DFT results

GeWO4 (space group P2/c) by r²SCAN+D4 → volume 13.7 Å³ per atom
BeMoSe₂S (space group No. 156) by HSE06+D3 → volume 17.3 Å³ per atom
PdHg (space group Pm-3m) by r²SCAN, from the optical spectrum → plasma energy of the free electrons 7.14 eV
anti-La2O3-type Mg₃Sb₂, temperature: 300 by Boltzmann equation in PET-MAD, on a structure that the potential relaxed and DFT didn't → mean lattice thermal conductivity at 300 K by the Boltzmann equation in a learned potential 1.34 W/(m K), lattice thermal conductivity in its best direction at 300 K by the Boltzmann equation in a learned potential 1.48 W/(m K), lattice thermal conductivity in its worst direction at 300 K by the Boltzmann equation in a learned potential 1.28 W/(m K), ratio of the best direction's lattice thermal conductivity to the worst's at 300 K by the Boltzmann equation in a learned potential 1.16, mean lattice thermal conductivity with one isotope of each element at 300 K by the Boltzmann equation in a learned potential 1.36 W/(m K), mean width of the phonons, as a share of their frequency, at 300 K by the Boltzmann equation in a learned potential 6.4 % [measured: thermal conductivity 1.4 W/(m K) (300 K, lattice part, undoped p-type, approximate)]
antiperovskite SrPt₃P by phonons alone in PBEsol, at 300 K → mean free path of electrons at 300 K 4.0 nm
cesium aluminum bromide (CsAlBr₄) (space group No. 62) by r²SCAN+rVV10 → formation energy -1.63 eV per atom
SrPt (space group No. 194) by r²SCAN, for the best-conducting or the mean polarisation → energy of the lowest plasmon for the best-conducting or the mean polarisation 8.03 eV
YBC (space group No. 58) by DFT (r2SCAN) → density 4.37 g/cm³, energy above competing phases 25 meV/atom, states at Fermi level 0.23 per eV per atom